formula & space group & experiment & theory & result \\
\hline
Ru2GaSn & P4/mmm & - & r²SCAN & quadrupole coupling size (Ga) 3.44 MHz; highest NQR line (Ga) 1.72 MHz; field gradient Vzz (Sn) 1.68 ×10²¹ V/m²; field gradient's asymmetry (Sn) 0.00 \\
HfPd9Sn2 & No. 123 & - & r²SCAN & volume 15.9 Å³/atom \\
LaMg4Ga2 & Cmmm & - & r²SCAN & width of hyperbolic range 0.00 eV; mean interband ε2 from 800 to 2500 nm 33 \\
Sc5AlSb2 & No. 140 & - & r²SCAN & sizes of spin moments (with spin-orbit coupling, Sc) 0.45 μB; net spin moment (with spin-orbit coupling) 3.87 μB per formula unit \\
Cs6K3GaSb4 & P63/mmc & - & r2SCAN+rVV10 & bulk modulus 16 GPa \\
ytterbium & No. 229 & Yb (phase not stated): band gap 0 eV (a metal, no gap) & r²SCAN & calculated band gap 0.00 eV \\
Pa2SbN2 & No. 139 & - & r²SCAN & volume 19.0 Å³/atom \\
NaLiPu2S4 & Cmcm & - & r²SCAN & sizes of spin moments (with spin-orbit coupling, Pu) 4.53 μB \\
RuP3 & No. 2 & - & r²SCAN & elastic constant (C45) -7.8 GPa; elastic constant (C46) 4.5 GPa; elastic constant (C56) 0.7 GPa \\
TiNbTe4 & No. 10 & - & r2SCAN+rVV10 & states at the Fermi level per eV per atom of its element (Ti 3d) 1.14; states at the Fermi level per eV per atom of its element (Nb 4d) 1.39; states at the Fermi level per eV per atom of its element (Te 5s) 0.009; states at the Fermi level per eV per atom of its element (Te 5p) 0.21 \\
ScVAl & Imma & - & r²SCAN & largest spin moment within a sphere 2.02 μB; best other order less best altermagnet -155 meV per magnetic atom \\
SrNiUS4 & P21/m & - & r²SCAN & mean Bader basin volume (Sr) 18.4 Å³; mean Bader basin volume (Ni) 11.5 Å³; mean Bader basin volume (U) 18.9 Å³; mean Bader basin volume (S) 24.8 Å³ \\